Simulation summary

Y2CuGe3 (space group Fmmm, No. 69)
functional: DFT (r2SCAN)
lowest principal value of ρe-ph at 300 K from r2SCAN with any correction for spin-orbit interaction: 41.04 micro-ohm cm
density × phonon-limited electrical resistivity at 300 K: 328.5 μΩ cm g/cm³